Calculated properties

compound & symmetry & system & method & r2SCAN-calculated energy of nondissociative adsorption of CH4 [eV] \\
\hline
Ba6ZrTi4TaN12 (100) surface & P21/m & - & DFT-r2SCAN & -0.12 \\
TmIrGa (210) surface & Pnma & - & DFT-r2SCAN & -0.27 \\
Na26Li2Mg24RhBi25 (010) surface & P2 & - & DFT-r2SCAN & -0.10 \\
Li5IrPd4In6 (110) surface & F-43m & - & DFT-r2SCAN & -0.22 \\
Mg2IrCu3 (10-11) surface & R-3m & - & DFT-r2SCAN & -0.12 \\
Sr5Ge3 (112) surface & P4/ncc & - & DFT-r2SCAN & -0.15 \\
YNbN2 (111) surface & Pnma & - & DFT-r2SCAN & -0.20 \\
Rh3S8 (10-11) surface & R-3 & - & DFT-r2SCAN & -0.10 \\
Mg6TiO8 (311) surface & Fm-3m & - & DFT-r2SCAN & -0.36 \\
ThB2C2 & P4/mbm & (001) surface & DFT-r2SCAN & -0.08 \\
Mg2ZnN2 (101) surface & I4/mmm & - & DFT-r2SCAN & -0.13 \\
Y3Zr2Sn3 (11-20) surface & P63/mcm & - & DFT-r2SCAN & -0.39 \\